DFT results

harmonic transition-state theory on r²SCAN+rVV10//rev-vdW-DF2 run on the reaction HCOOH* → HCO* + OH* on Mo(110) precovered with 6.2 O per nm², 1.12 nm² cell (remark: the same calculation in rev-vdW-DF2 missed its lab check on clean surfaces' barriers; the layer rearranges into a higher form than its reference, and a lower one may exist) finished: log10 of the forward rate constant in s⁻¹ (200 °C) = 9.8, log10 of the forward rate constant in s⁻¹ (300 °C) = 10.4, log10 of the forward rate constant in s⁻¹ (400 °C) = 10.8, log10 of the backward rate constant in s⁻¹ (300 °C, per site at unit coverages) = -3.1
harmonic transition-state theory on rev-vdW-DF2 run on the reaction CHCCHCHO* → CHCCHCO* + H* on Rh(100) (remark: this method missed its lab check on barriers) finished: log10 of the forward rate constant in s⁻¹ (200 °C) = 8.1, log10 of the forward rate constant in s⁻¹ (300 °C) = 9.1, log10 of the forward rate constant in s⁻¹ (400 °C) = 9.9, log10 of the backward rate constant in s⁻¹ (300 °C, per site at unit coverages) = 7.1
harmonic transition-state theory on RPBE//rev-vdW-DF2 run on Ru(acac)2(CO)₂* → Ru(CH₃C(O)CHC(CH₂)O)(acac)(CO)₂* + H* on B-modified Ru(0001) (B coverage 23.9 nm⁻²), 1.59 nm² cell, acac: acetylacetonate (remark: the surface itself rearranges; the search may have missed a lower arrangement of the layer; may be too fast, as any rise to the separated fragments isn't counted; the reactant is unbound in this method, so this means little) finished: log10 of the forward rate constant in s⁻¹ (200 °C) = -2.2, log10 of the forward rate constant in s⁻¹ (300 °C) = 0.3, log10 of the forward rate constant in s⁻¹ (400 °C) = 2.1
harmonic transition-state theory on r²SCAN+rVV10//rev-vdW-DF2 run on elementary step CH₃OH* → CH₃O* + H* on CO-covered Ir(111) with 7.8 preadsorbed CO per nm², surface cell area 1.03 nm² (remark: the same calculation in rev-vdW-DF2 missed its lab check on clean surfaces' barriers; the layer rearranges into a higher form than its reference, and a lower one may exist) finished: log10 of the forward rate constant in s⁻¹ (200 °C) = 5.6, log10 of the forward rate constant in s⁻¹ (300 °C) = 6.8, log10 of the forward rate constant in s⁻¹ (400 °C) = 7.7, log10 of the backward rate constant in s⁻¹ (300 °C, per site at unit coverages) = 7.8, log10 of the reaction probability per collision from the gas (300 °C, if the layer doesn't block it) = -4.8
harmonic transition-state theory on rev-vdW-DF2 run on reaction SiCH2CHCH2* → CH2CHCH2* + Si* on Ni/Si-terminated NiSi(010) (axes b < a < c) (remark: this method missed its lab check on barriers; the barrier may be too low, as DFT didn't follow the whole path) finished: log10 of the forward rate constant in s⁻¹ (200 °C) = 7.1, log10 of the forward rate constant in s⁻¹ (300 °C) = 8.3, log10 of the forward rate constant in s⁻¹ (400 °C) = 9.2, log10 of the backward rate constant in s⁻¹ (300 °C, per site at unit coverages) = 7.4